Simulation summary

## CePt2GaSi [P4/nmm, #129]
r²SCAN results
bare plasma frequency ω_pl: 3.71 eV
square root of the mean-square Fermi velocity: 4.01 ×10⁵ m/s
ρλ: 15.5 ×10⁻¹⁶ Ω m²
lowest Drude plasma frequency: 2.34 eV
plasma frequency along the direction where it is highest: 4.23 eV
ρλ along the most favorable axis: 12.2 ×10⁻¹⁶ Ω m²

## CoRhP [Pnma, #62]
r²SCAN results
bare plasma frequency ω_pl: 2.88 eV
square root of the mean-square Fermi velocity: 2.56 ×10⁵ m/s
ρλ: 17.9 ×10⁻¹⁶ Ω m²
lowest Drude plasma frequency: 2.69 eV
plasma frequency along the direction where it is highest: 3.09 eV
ρλ along the most favorable axis: 15.2 ×10⁻¹⁶ Ω m²

## Ba2InGa4Al3 [P-4m2, #115]
r²SCAN results
bare plasma frequency ω_pl: 4.18 eV
square root of the mean-square Fermi velocity: 8.21 ×10⁵ m/s
ρλ: 25.0 ×10⁻¹⁶ Ω m²
lowest Drude plasma frequency: 2.29 eV
plasma frequency along the direction where it is highest: 4.86 eV
ρλ along the most favorable axis: 19.0 ×10⁻¹⁶ Ω m²

## Cu4ScTe4 [I-42m, #121]
r²SCAN results
bare plasma frequency ω_pl: 2.57 eV
square root of the mean-square Fermi velocity: 3.65 ×10⁵ m/s
ρλ: 28.6 ×10⁻¹⁶ Ω m²
lowest Drude plasma frequency: 2.54 eV
plasma frequency along the direction where it is highest: 2.58 eV
ρλ along the most favorable axis: 28.4 ×10⁻¹⁶ Ω m²

## TaPd12Au3 [P4/mmm, #123]
r²SCAN results
bare plasma frequency ω_pl: 3.91 eV
square root of the mean-square Fermi velocity: 3.50 ×10⁵ m/s
ρλ: 14.0 ×10⁻¹⁶ Ω m²
lowest Drude plasma frequency: 3.30 eV
plasma frequency along the direction where it is highest: 4.19 eV
ρλ along the most favorable axis: 12.3 ×10⁻¹⁶ Ω m²

## calcium ferrite-type NaTi2O4
r²SCAN+U results
bare plasma frequency ω_pl: 1.66 eV
square root of the mean-square Fermi velocity: 2.71 ×10⁵ m/s
ρλ: 48.0 ×10⁻¹⁶ Ω m²
lowest Drude plasma frequency: 0.18 eV
plasma frequency along the direction where it is highest: 2.87 eV
ρλ along the most favorable axis: 16.1 ×10⁻¹⁶ Ω m²

## CaMg2Au2Zn2 [R-3m, #166]
r²SCAN results
bare plasma frequency ω_pl: 6.15 eV
square root of the mean-square Fermi velocity: 8.41 ×10⁵ m/s
ρλ: 11.8 ×10⁻¹⁶ Ω m²
lowest Drude plasma frequency: 4.66 eV
plasma frequency along the direction where it is highest: 6.78 eV
ρλ along the most favorable axis: 10.0 ×10⁻¹⁶ Ω m²

## Mg5InAl [C2/c, #15]
r²SCAN results
bare plasma frequency ω_pl: 5.97 eV
square root of the mean-square Fermi velocity: 9.33 ×10⁵ m/s
ρλ: 13.9 ×10⁻¹⁶ Ω m²
lowest Drude plasma frequency: 5.57 eV
plasma frequency along the direction where it is highest: 6.28 eV
ρλ along the most favorable axis: 12.7 ×10⁻¹⁶ Ω m²

## La2Ni3PdSb4 [P-4m2, #115]
r²SCAN results
bare plasma frequency ω_pl: 3.56 eV
square root of the mean-square Fermi velocity: 5.31 ×10⁵ m/s
ρλ: 21.9 ×10⁻¹⁶ Ω m²
lowest Drude plasma frequency: 2.79 eV
plasma frequency along the direction where it is highest: 3.88 eV
ρλ along the most favorable axis: 17.9 ×10⁻¹⁶ Ω m²

## ordered Hf0.5Ti0.5Ta7 [Cmmm, #65]
r²SCAN results
bare plasma frequency ω_pl: 5.94 eV
square root of the mean-square Fermi velocity: 4.27 ×10⁵ m/s
ρλ: 6.50 ×10⁻¹⁶ Ω m²
lowest Drude plasma frequency: 5.12 eV
plasma frequency along the direction where it is highest: 7.11 eV
ρλ along the most favorable axis: 4.58 ×10⁻¹⁶ Ω m²

## Y2Pd2Al [C2/c]
r²SCAN results
bare plasma frequency ω_pl: 3.05 eV
square root of the mean-square Fermi velocity: 3.56 ×10⁵ m/s
ρλ: 20.2 ×10⁻¹⁶ Ω m²
lowest Drude plasma frequency: 2.42 eV
plasma frequency along the direction where it is highest: 3.64 eV
ρλ along the most favorable axis: 15.0 ×10⁻¹⁶ Ω m²

## Y2NiAu3Ga4 [P-4m2, #115]
r²SCAN results
bare plasma frequency ω_pl: 5.23 eV
square root of the mean-square Fermi velocity: 6.34 ×10⁵ m/s
ρλ: 11.7 ×10⁻¹⁶ Ω m²
lowest Drude plasma frequency: 4.78 eV
plasma frequency along the direction where it is highest: 5.44 eV
ρλ along the most favorable axis: 10.4 ×10⁻¹⁶ Ω m²